Simulation summary

Compound  Case  Method  Remark  Result
bare Mo(110) surface  MoCl5 adsorbed on a full inhibitor layer of 1-hexene (bound by BuCHCH2 → BuCHCH2*; 3.3 per nm²), less one molecule per cell,, lateral cell area 1.54 nm², under 10 Pa of gas  transition-state theory on optB88-vdW//r2SCAN+rVV10  not checked against measurements; the inhibitors move aside, over an unknown barrier; with estimated vibrations  log10 θeq of the intact molecule at 400 °C, neglecting reactions 0.0
a-HfO₂ with an OH site density of 6.7 sites/nm²  tetrakis(dimethylamido)hafnium adsorbed on a full inhibitor layer of (3-aminopropyl)triethoxysilane (bound by APTES + H* → SiC7H18NO2* + C2H6O; 1.7 per nm²), less one molecule per cell,, lateral cell area 1.19 nm², under 10 Pa of gas  transition-state theory on HSE06-D3(BJ)//r2SCAN+rVV10  not checked against measurements; one patch of a glass that a learned potential made; the reference layer relaxed to a lower form; with estimated vibrations  log10 θeq of the intact molecule at 250 °C, neglecting reactions -3.9